Computed values

formula  case  functional  remark  result
near-interface O vacancy in Al2O3/GaN(0001)  Al2O3/GaN interface #1 (Ga-polar, (0001)), 4.8 Å on the amorphous Al2O3 side  DFT-HSE06  one site in one model; includes a wider rearrangement of the stack; the defect moves or rebonds away from this site; a lower structure may be missing; this method missed its lab check  +2/0 CTL relative to the GaN VBM 2.96 eV
•N≡Ga3 dangling bond with an added F, near the interface of Si3N4 on polar-face GaN  interface 2 (Si3N4 on N-polar GaN(000-1)), 1.1 Å into the GaN  HISS  one site in one model; a lower structure may be missing; the passivant doesn't stay bonded at the defect; the defect moves or rebonds away from this site; a nearby site is lower; a lower state of another sort isn't counted; its depth differs with its charge; the same calculation in HSE06 missed its lab check  0/-1 CTL relative to the GaN VBM 1.14 eV
an O vacancy with added H near the interface of SiO2 on the polar faces of GaN  2.5 Å into the amorphous SiO2 from interface 1, the Ga face, (0001), of GaN against SiO2  DFT-HSE06  one site in one model; the passivant doesn't stay bonded at the defect; this method missed its lab check  +1/-1 CTL relative to the GaN VBM 2.62 eV
nitrogen vacancy with an added oxygen atom near the interface of HfO2 deposited on GaN(0001)  interface 1 (HfO2 on Ga-polar GaN(0001)), 1.5 Å into the GaN  DFT-HSE06  one site in one model; its depth differs with its charge; this method missed its lab check  +1/-1 CTL relative to the GaN VBM 3.09 eV
interstitial O near the interface of Al2SiO5 on GaN(0001)  3.1 Å into the amorphous Al2SiO5 from interface 2, the N face, (000-1), of GaN against Al2SiO5, bonded to 1 Al + 1 O at charge +1, bonded to 1 Al + 1 Si at charge -2  DFT-HSE06  one site in one model; a metastable level; the defect moves or rebonds away from this site; this method missed its lab check  0/-1 CTL relative to the GaN VBM 2.12 eV; depth of the (0/-1) level below the GaN conduction band minimum 1.09 eV; ε(0/-1) − E_VBM, a-Al2SiO5 3.02 eV; E_CBM(a-Al2SiO5) − ε(0/-1) 2.70 eV
V_Ga near the interface of pseudomorphic Al0.5Ga0.5N on GaN(0001)  6.2 Å into GaN from interface 1, Ga-polarity (0001) face of GaN touching Al0.5Ga0.5N, 4 bonds to N  DFT-HSE06  one site in one model; a metastable level; the defect moves or rebonds away from this site; a broken-symmetry spin state; this method missed its lab check  +2/+1 CTL relative to the GaN VBM 0.97 eV; depth of the (+2/+1) level below the GaN conduction band minimum 2.24 eV; +2/+1 CTL relative to the Al0.5Ga0.5N VBM 1.45 eV; depth of the (+2/+1) level below the Al0.5Ga0.5N conduction band minimum 2.70 eV